Q: What does a mean-field microkinetic model on r²SCAN+rVV10//rev-vdW-DF2 (worse than guessing on published processes) give for thermal ALD of NiSi on Ni/Si-terminated NiSi(010) (axes b < a < c) from NiCp2, then Si2Cl6, then H2 (doses: 10 Pa for 2 s then 100 Pa for 10 s then 100 Pa for 10 s, with 5 s purges) (remark: this model missed its lab check; growth from the precursor alone may be false; the model has no sink for the precursor's carbon, so any that stays limits growth; saturation is unsure, as dense layers rebuild the surface; no growth of NiSi, with solid SiC favoured; that may be false, as this functional puts deposition too far uphill; not yet steady; a gap in growth may be false, as a full layer can jam in the model)?
A: The net areal density of Ni atoms added per cycle at 300 °C is 0.019 atoms/nm² and the net areal density of Si atoms added per cycle at 300 °C is 0.032 atoms/nm².

Q: What does a mean-field microkinetic model on rev-vdW-DF2 (worse than guessing on published processes) give for the Ni(CO)4/N2O thermal ALD process for Ni on Ni(111) (doses: 10 Pa for 2 s then 100 Pa for 10 s, with 5 s purges) (remark: this model missed its lab check; may miss an oxide, with no Hubbard U; the model has no sink for the precursor's carbon, so any that stays limits growth; unlimited, CVD-like growth from an endless supply of gas)?
A: The net areal density of Ni atoms added per cycle at 100 °C is 3.8 atoms/nm².

Q: What does a mean-field microkinetic model on RPBE//rev-vdW-DF2 (worse than guessing on published processes) give for thermal AB-cycle ALD of NiSi2 (A = NiCl2, B = SiH3Cl) on Si-terminated NiSi2(111) (doses: 10 Pa for 2 s then 100 Pa for 10 s, with 5 s purges) (remark: this model missed its lab check; growth may be false or begin too cold, as the functionals may put it too far downhill; growth from the precursor alone may be false; some by-products' volatility is assumed; saturation is unsure, as dense layers rebuild the surface; no growth of NiSi2)?
A: The net areal density of Ni atoms added per cycle at 200 °C is 0.00 atoms/nm² and the net areal density of Si atoms added per cycle at 200 °C is 0.00 atoms/nm².